Calculated properties

Crystal & Symmetry & System & Functional & Remark & Result \\
\hline
HfTiW2Si4 & Pmm2, no. 25 & - & r2SCAN+rVV10 & - & density of states within about 0.2 eV of the Fermi energy 0.428 states/eV per atom \\
rutile VO2 & P42/mnm & +0.5% biaxial strain in the (001) plane & PBE & doubtful & density of states within about 0.2 eV of the Fermi energy 0.848 states/eV per atom \\
PdCu2AuSn2 & I4mm, no. 107 & - & PBE & - & density of states within about 0.2 eV of the Fermi energy 0.312 states/eV per atom \\
WMo6 & R-3, no. 148 & -3% biaxial strain in the (0001) plane & PBEsol & - & density of states within about 0.2 eV of the Fermi energy 0.597 states/eV per atom; ΔE vs. the undeformed cell 39.33 meV per atom; average in-plane normal stress (+ tensile, − compressive) -14.00 GPa \\
FeCo3PdNi3 & P-4m2, no. 115 & - & LDA & - & density of states within about 0.2 eV of the Fermi energy 1.157 states/eV per atom; spin polarisation near the Fermi level -64.67 %; largest local magnetic moment (spin contribution) 2.510 μB \\
Ba2HfTaO6 & P4/mmm, no. 123 & - & PBE & - & density of states within about 0.2 eV of the Fermi energy 0.199 states/eV per atom \\
BaLaFe2O6 & Fm-3m & - & WC & - & density of states within about 0.2 eV of the Fermi energy 0.315 states/eV per atom; spin polarisation near the Fermi level -41.58 %; largest local magnetic moment (spin contribution) 2.891 μB \\
CdI2-type TiTe2 & - & on the lattice of ZrTe2 & PBE+D3(BJ) & - & density of states within about 0.2 eV of the Fermi energy 0.486 states/eV per atom; mean Fermi velocity ⟨v_F⟩ 3.594 10⁵ m/s; intraband plasma frequency ω_p (isotropic average) 2.657 eV; ħω_p,ab 2.874 eV; intraband plasma energy for polarisation parallel to the c axis 2.159 eV; orientation-averaged ρλ product 29.70 10⁻¹⁶ Ω m² \\
MnFe2 & P-3m1 & -3% biaxial strain in the (0001) plane & LDA & - & density of states within about 0.2 eV of the Fermi energy 1.519 states/eV per atom; mean Fermi velocity ⟨v_F⟩ 3.170 10⁵ m/s; ΔE vs. the undeformed cell 46.02 meV per atom; average in-plane normal stress (+ tensile, − compressive) -26.41 GPa \\
L21 Cu2CoSn & - & - & r²SCAN & doubtful: the run may have ended in a false, metastable or unconverged electronic or spin state & density of states within about 0.2 eV of the Fermi energy 0.916 states/eV per atom; mean Fermi velocity ⟨v_F⟩ 3.061 10⁵ m/s; spin polarisation near the Fermi level -69.71 %; largest local magnetic moment (spin contribution) 1.505 μB \\
SiC & C2/c, no. 15 & - & LDA & doubtful: the cells may differ in a second way, such as a distortion that only some of them made, so their differences needn't come from the stated change & density of states within about 0.2 eV of the Fermi energy 0.098 states/eV per atom \\
CrFeNiCu & P4mm, no. 99 & - & LDA & - & density of states within about 0.2 eV of the Fermi energy 1.036 states/eV per atom; mean Fermi velocity ⟨v_F⟩ 2.523 10⁵ m/s; spin polarisation near the Fermi level -24.49 %; largest local magnetic moment (spin contribution) 2.137 μB \\
Ru & - & at 6 GPa & r²SCAN & - & density of states within about 0.2 eV of the Fermi energy 0.756 states/eV per atom; mean Fermi velocity ⟨v_F⟩ 6.921 10⁵ m/s \\
HfZrW2Cr2 & Imm2, no. 44 & +0.8% uniaxial strain along [010] & PBE & - & density of states within about 0.2 eV of the Fermi energy 0.528 states/eV per atom \\
Ge2SiC & Pmm2, no. 25 & -2% uniaxial strain along [010] & PBE & - & density of states within about 0.2 eV of the Fermi energy 0.238 states/eV per atom; mean Fermi velocity ⟨v_F⟩ 9.089 10⁵ m/s; ΔE vs. the undeformed cell 3.295 meV per atom; uniaxial tensile stress (negative in compression) -3.036 GPa \\
Ga2NAs & P3m1 & - & RPBE & - & density of states within about 0.2 eV of the Fermi energy 0.134 states/eV per atom \\